{"compound": "orthorhombic LaSc2O4 (130)", "space_group": "Cmcm", "method": "RPBE", "RPBE-calculated hydrogen adsorption energy ΔE_H* [eV]": -0.76}
{"compound": "trigonal Li2SrCdAs2", "space_group": "P-3m1", "method": "r2SCAN+rVV10", "enthalpy of formation [eV atom⁻¹]": -0.87}
{"compound": "rhombohedral ScNi3Cu2 (0001)", "space_group": "R3m", "system": "no spin", "method": "r2SCAN", "γ_surf [J m⁻²]": 1.96}
{"compound": "triclinic Cs3Rb3In6Sb4Te8", "space_group": "P-1", "method": "r2SCAN+rVV10", "theoretical Eg^dir [eV]": 1.21}